Au$_{7}$Si (space group Fm-3m, cubic) by GGA-PBEsol => volume per atom 17 Å^3/atom
TiNi$_{5}$ (space group Cmmm, orthorhombic) by HSE => volume per atom 11 Å^3/atom